MgGa2S2Se2 (C2), +2.25% biaxial strain in the (001) plane, other dimensions held by CHGNet 0.3.0 (machine-learned potential) → strain-induced change in total energy 4.312 meV per atom, mean in-plane normal stress in the tension-positive convention 1.121 GPa